First-principles data

crystal  symmetry  method  theoretical direct gap E_g^dir [eV]  crystallographic density D_x [g/cm3]  E_compound − E_competing phases [meV/atom]
Mg₄Ti₃O₁₀  C2/c  HSE06  5.03  3.58  30